{"compound": "W(110) (clean) vs. a-SiO2 (4.1 OH nm⁻²)", "system": "initial uptake of tricarbonyl(trimethylenemethane)ruthenium after the inhibitor trimethoxy(propyl)silane (100 Pa; a full layer wherever it stays), precursor at 10 Pa", "method": "transition-state theory on rev-vdW-DF2//r2SCAN+rVV10 (no better than guessing on published processes)", "remark": "this method missed its lab check on sticking probabilities; first steps on ideal surfaces, not a film's selectivity; one patch of a glass that a learned potential made; the reference surface relaxed to a lower form; the slab has a lower form; this approach missed its lab check on selectivity", "log10 of the uptake selectivity for W(110) over SiO2 (ratio of rates) at 150 °C": -12.7}